crystal & case & method & remark & result \\
\hline
a free-standing (-111) film of 5 cation layers cut from monoclinic (P21/c) HfO2 & with 3 HCl taken up on each face per 44 Å² cell & one-shot HSE06 on r²SCAN+rVV10 orbitals and geometries & not checked against measurements; sensitive to the arrangement of H; the k-mesh can miss a band edge & average ionization potential of the two surfaces 8.74 eV; mean electron affinity of the two faces 3.67 eV; calculated VBM–CBM gap (counting any surface states) 5.1 eV \\
4H-SiC(0001), with one OH on each top Si atom & ordered monolayer of the silanetriol C12H28O3Si (O-H* + R-Si(OH)3 → O-Si(OH)2R* + H2O, R = dodecyl), 3.49 molecules per nm², 2 per cell & rev-vdW-DF2 & on the hexagonally stacked one of this polytype's two terraces; the silanes aren't cross-linked & number of gauche torsions along the tails, N$_g$ 1 per cell; average number of bonds formed with the substrate 1 per molecule; average Si–O bond length (molecule–surface) 1.67 Å \\
iridium & - & RPBE + Boltzmann transport with electron-phonon scattering & the same calculation in r2SCAN missed its lab check on Hall coefficients for a constant mean free path & ordinary Hall coefficient R$_0$ in the weak-field limit at 295 K (negative for electron-like carriers) 0.450 ×10⁻¹⁰ m³/C; 295 K carrier Hall mobility (phonon scattering only) 9.0 cm²/Vs \\
the gas-phase dissociative electron attachment e⁻ + SiF2(OSiH3) → SiF2 + SiH3O⁻ & - & B2GP-PLYP-D3(BJ)//ωB97X-D3(BJ) & not checked against measurements & 0 K thermochemical limit for the reaction 0.54 eV \\